Calculations on a top Pd atom (originally bonded to 4 Cl) carrying 1 THF on α-PdCl2 (110) (A = 1.55 nm² per surface cell) with r2SCAN+rVV10 (remark: a state may be metastable) yield a net Bader charge on the Pd atom of 0.77 e, a total Bader charge on the ligands of 0.13 e, a displacement of the Pd atom toward the vacuum of 1.04 Å, a minimum Pd-surface bond length of 2.29 Å and a residual coordination number of the Pd atom to the surface of 3.